adsorbate-free Co(0001), surface Co atom (bonded to 2 H and 9 Co; 0.1 Å above the adsorbate-free surface's top heavy atom; one of 2 alike) beside reacted H2 (split into 2 × H (on Co)), adsorbed at a surface density of 1.19 × 10¹⁴ per cm² by RPBE ΔSCF on r²SCAN+rVV10 geometries (remark: other products may be lower; about the mean of a spin-split line) -> Co 2p3/2 binding energy shift relative to the substrate peak -0.16 eV
bare CoSi2(111), ending in a Si-Co-Si trilayer, surface Co atom (bonded to 7 Si, and to Si of the adsorbate; 0.4 Å below the adsorbate-free surface's top heavy atom) beside reacted SiCl4 (split into Cl2Si (on Co) and 2 × Cl (on Co and Si)), coverage 0.91 per nm² by r²SCAN ΔSCF on r²SCAN+rVV10 geometries (remark: its lab check passed, but had no case like this; other products may be lower) -> Co 2p3/2 binding energy shift relative to the substrate peak 0.44 eV, initial-state component of the Co 2p3/2 binding energy shift with respect to the substrate line 0.53 eV, Co 2p3/2 final-state shift vs. the substrate line -0.09 eV